First-principles data

W6B3C (space group #38)
functional: GGA-PBEsol
bulk modulus K: 345 GPa